## trigonal Ca2H3Br [P-3m1, no. 164], (11-20) slab, 11.6 Å thick film
HSE06 results
electron affinity: 0.99 eV

## orthorhombic SrZrSe3 (strontium zirconium selenide) [Pnma, no. 62], (010) slab, 5.9 Å thick film
HISS results
electron affinity: 4.12 eV